First-principles data

Within r2SCAN+rVV10, LuHfIrPtSb2 (space group R3m) is found to have a ρ of 12.65 g/cm³, a decomposition energy ΔEd (compound minus competing phases) of 24 meV atom⁻¹ and a cohesive energy of 6.24 eV atom⁻¹.